Calculated properties

| Formula | Space group | System | Theory | Result |
|---|---|---|---|---|
| CrMnIrAl | F-43m | 193Ir Mössbauer spectrum | DFT (r2SCAN) | isomer shift at Ir nuclei with respect to a metallic Ir absorber 0.39 mm/s; quadrupolar splitting for Ir 0.00 mm/s |
| RhIrTaO₆ | #102 | 193Ir Mössbauer spectrum | DFT (r2SCAN) | isomer shift at Ir nuclei with respect to a metallic Ir absorber -1.21 mm/s |